When the initial uptake of bis(ethylcyclopentadienyl)ruthenium after the inhibitor CF3COOH (100 Pa; a layer with a one-molecule gap in each cell wherever it stays) on clean (100) face of TiN versus amorphous Si₃N₄ carrying 4.3 NH₂ and 4.3 NH groups per square nanometer (gas-phase precursor at a pressure of 10 Pa) is calculated with transition-state theory on optB88-vdW//r²SCAN+rVV10 (no better than guessing on published processes) (remark: r2SCAN+rVV10 missed its lab check on sticking probabilities; first steps on ideal surfaces, not a film's selectivity; one patch of a glass that a learned potential made; the slab has a lower form; this approach missed its lab check on selectivity; uptake on Si3N4 may be too high; uptake on TiN(100) may be too low), the orders of magnitude in uptake-rate ratio, TiN(100) over Si₃N₄, at 150 °C is -29.9, the orders of magnitude in uptake-rate ratio, TiN(100) over Si₃N₄, at 250 °C is -24.1 and the orders of magnitude in uptake-rate ratio, TiN(100) over Si₃N₄, at 350 °C is -20.1.